r²SCAN ΔSCF on r²SCAN+rVV10 geometries gives a surface Ru atom (bonded to 6 Al and 4 Ru, and to 2 O of the adsorbate; 0.1 Å above the adsorbate-free surface's top heavy atom) beside reacted O3 (split into 3 × O (on Al and Ru)) on bare, unpassivated (110) RuAl (coverage 1.00 per nm²) (remark: its lab check passed, but had no case like this; other products may be lower) a Ru 3d5/2 BE shift from the substrate signal of 0.82 eV, an initial-state contribution to the Ru 3d5/2 core-level shift relative to the substrate peak of 0.96 eV and a final-state contribution to the Ru 3d5/2 core-level shift relative to the substrate peak of -0.14 eV.